crystal  case  theory  remark  result
clean tungsten (110) surface  reaction MoCl5 → MoCl4* + Cl* at a full inhibitor layer of benzoic acid (bound by PhCOOH → C7H5O2* + ½ H2; 2.0 per nm²), less one molecule per cell,, 1.48 nm² cell  optB88-vdW//r²SCAN+rVV10  not checked against measurements; from a constrained structure, not a true saddle  E_TS relative to the separated reactants -6.36 eV; change in transition-state energy due to the inhibitor (inhibited − uninhibited, most favorable site on each) -0.36 eV
bare TiN(100)  reaction Mo(CO)6 → Mo(CO)5* + CO* at a full inhibitor layer of benzotriazole (bound by benzotriazole → C6H4N3* + ½ H2; 5.0 per nm²), less one molecule per cell,, 1.78 nm² cell  r²SCAN+rVV10  not checked against measurements; a higher saddle may lie on the way  E_TS relative to the separated reactants 3.09 eV; surface reaction barrier starting from the adsorbed state 3.48 eV; change in transition-state energy due to the inhibitor (inhibited − uninhibited, most favorable site on each) 4.18 eV
amorphous HfO2 with 6.7 OH per nm², carrying the product of Ru(tmm)(CO)3 → Ru(tmm)(CO)2* + CO  reaction Ru(tmm)(CO)2* + H2 → Ru(tmm)(CO)2(H2) (which leaves the surface), 1.19 nm² cell  ωB97M-V//r²SCAN+rVV10  not checked against measurements; one patch of a glass that a learned potential made; the reference surface relaxed to a lower form  E_TS relative to the separated reactants 0.50 eV; final-state energy with products adsorbed, relative to reactants at infinite separation -0.15 eV; ΔE_rxn (separated reactants → separated products) 0.52 eV; energy of desorption of the volatile product 0.67 eV